compound & space group & case & theory & remark & result \\
\hline
alpha-Al2O3 & R-3c & Tc on Al's site, in its lowest form at each charge & DFT-HSE06 & the supercell may bias an open shell's anisotropy; not checked against measurements & CTL (+1/0) referenced to the valence band edge, cell volume changed hydrostatically by -1.5% 3.981 eV; CTL (+1/0) referenced to the valence band edge, cell volume changed hydrostatically by +1.5% 3.952 eV; ε(+1/0) − E_VBM at -2% biaxial (001) strain 3.926 eV; ε(+1/0) − E_VBM at +2% biaxial (001) strain 3.774 eV; thermodynamic transition level (+1/0) relative to the valence band maximum, uniaxial stress along [100] giving -1% strain, energetically preferred orientation 3.949 eV; thermodynamic transition level (+1/0) relative to the valence band maximum, uniaxial stress along [100] giving +1% strain, energetically preferred orientation 3.925 eV \\
4H-SiC & - & (Al_Si + O_C) complex, global-minimum configuration found for each charge state & DFT-HSE06 & not checked against measurements & CTL (0/-1) referenced to the valence band edge, cell volume changed hydrostatically by -1.5% 2.913 eV; CTL (0/-1) referenced to the valence band edge, cell volume changed hydrostatically by +1.5% 2.855 eV; ε(0/-1) − E_VBM at -2% biaxial (001) strain 2.768 eV; ε(0/-1) − E_VBM at +2% biaxial (001) strain 2.748 eV; thermodynamic transition level (0/-1) relative to the valence band maximum, uniaxial stress along [100] giving -1% strain, energetically preferred orientation 2.813 eV; thermodynamic transition level (0/-1) relative to the valence band maximum, uniaxial stress along [100] giving +1% strain, energetically preferred orientation 2.808 eV \\